[r2SCAN+rVV10//rev-vdW-DF2] the reaction Rh(CH2CHCH2)3* → Rh(CH2CHCH2)2* + CH2CHCH2* on Rh(111) precovered with 3.8 I per nm², 1.57 nm² cell (remark: the same calculation in rev-vdW-DF2 missed its lab check on clean surfaces' barriers; any barrier to entering the layer is left out; only an estimate, as no saddle converged; the slab's lower magnetic state isn't used): Ea,app (from the gas-phase reactant) = -1.28 eV
[RPBE//rev-vdW-DF2] HCHO* → HCO* + H* on Ir(111) precovered with 7.8 Cl/nm², slab area 1.03 × 10⁻¹⁴ cm² per cell (remark: the layer rearranges into a higher form than its reference, and a lower one may exist; the search may have missed a lower arrangement of the layer; any barrier to entering the layer is left out): Ea,app (from the gas-phase reactant) = 1.04 eV
[optB88-vdW//rev-vdW-DF2] reaction ScCp2Cl* → ScCp2* + Cl* on Al/Sc-terminated Al3Sc(111) precovered with 10.3 Sc per nm², slab area 2.03 × 10⁻¹⁴ cm² per cell (remark: the same calculation in rev-vdW-DF2 missed its lab check on clean surfaces' barriers; the program warned about an electronic state): Ea,app (from the gas-phase reactant) = -3.27 eV
[rev-vdW-DF2] the reaction Al(CH3)3* → Al(CH3)2* + CH3* on Al-terminated γ-TiAl(110) precovered with 4.4 N(CH3)2 per nm², 1.37 nm² cell (remark: this method missed its lab check on clean surfaces' barriers; the saddle has no imaginary mode on a rigid slab; the layer rearranges into a higher form than its reference, and a lower one may exist): Ea,app (from the gas-phase reactant) = 0.97 eV